Simulation summary

(2×2)-O_hcp/Ru(0001) at θ_O = 0.25, surface Ru atom (bonded to 9 Ru, and to F of the adsorbate; 1.2 Å below the adsorbate-free surface's top heavy atom) beside intact adsorbed TaF5, coverage 0.99 per nm² by r2SCAN ΔSCF on r2SCAN+rVV10 geometries (remark: its lab check passed, but had no case like this) => Fermi-referenced Ru 3d5/2 XPS binding energy calibrated to a single measured peak 279.69 eV, XPS chemical shift of Ru 3d5/2 from the substrate component -0.30 eV, Ru 3d5/2 core-level shift excluding final-state screening, relative to the same line of the substrate -0.26 eV, final-state (screening) contribution to the Ru 3d5/2 binding energy shift from the substrate line -0.04 eV
bare Mo(110), Ru atom (bonded to 4 C, and to 4 Mo of the surface) of intact adsorbed RuCp2, coverage 0.89 per nm² by RPBE ΔSCF on r2SCAN+rVV10 geometries (remark: its lab check passed, but had no case like this; partly dissociated, with a bond stretched by over 18%; its calibration, in a metal, may not carry over; less sure for a transition metal in a compound) => Fermi-referenced Ru 3d5/2 XPS binding energy calibrated to a single measured peak 279.50 eV
clean RuAl(110) surface, surface Ru atom (bonded to 6 Al and 4 Ru, and to C and Al of the adsorbate; 0.2 Å above the adsorbate-free surface's top heavy atom) beside reacted AlHMe2 (split into C2H6Al (on Ru) and H (on Ru)), coverage 1.00 per nm² by r2SCAN ΔSCF on r2SCAN+rVV10 geometries (remark: its lab check passed, but had no case like this; its calibration, in a metal, may not carry over; other products may be lower) => Fermi-referenced Ru 3d5/2 XPS binding energy calibrated to a single measured peak 278.95 eV
adsorbate-free Rh (111) facet, Ru atom (bonded to 4 O, and to Rh of the surface) of intact adsorbed RuO4, coverage 1.01 per nm² by r2SCAN ΔSCF on r2SCAN+rVV10 geometries (remark: its lab check passed, but had no case like this; partly dissociated, with a bond stretched by over 18%; its calibration, in a metal, may not carry over; at best metastable, as a reacted form is lower; less sure for a transition metal in a compound) => Fermi-referenced Ru 3d5/2 XPS binding energy calibrated to a single measured peak 281.80 eV